{"formula": "LuTeI", "sg": "No. 156", "xc": "r²SCAN+rVV10", "remark": "without LO-TO splitting", "highest optical phonon frequency at Γ [cm^-1]": 161}
{"formula": "CsZnAlF6", "sg": "No. 74", "xc": "DFT-r2SCAN", "remark": "without LO-TO splitting", "highest optical phonon frequency at Γ [cm^-1]": 621}
{"formula": "Li2BaSrF6", "sg": "No. 225", "xc": "DFT-r2SCAN", "remark": "without LO-TO splitting", "highest optical phonon frequency at Γ [cm^-1]": 464}
{"formula": "CsTaF6", "sg": "No. 65", "xc": "DFT-r2SCAN", "remark": "without LO-TO splitting", "highest optical phonon frequency at Γ [cm^-1]": 691}
{"formula": "TlZn(CN)3", "sg": "No. 167", "xc": "DFT-r2SCAN", "remark": "without LO-TO splitting", "highest optical phonon frequency at Γ [cm^-1]": 2221}
{"formula": "Na2Si(O2)3", "sg": "No. 150", "xc": "DFT-r2SCAN", "remark": "without LO-TO splitting", "highest optical phonon frequency at Γ [cm^-1]": 933}
{"formula": "Na2BaAg2Se3", "sg": "P-4m2", "xc": "r²SCAN+rVV10", "remark": "without LO-TO splitting", "highest optical phonon frequency at Γ [cm^-1]": 243}
{"formula": "Dion–Jacobson CsBiNb2O7", "xc": "DFT-HSE06", "remark": "without LO-TO splitting", "highest optical phonon frequency at Γ [cm^-1]": 973}